Calculated properties

1. C8H14O2N2 [P-1, No. 2]: HSE06 calculated direct band gap 6.40 eV, calculated E_gap with SO coupling 6.23 eV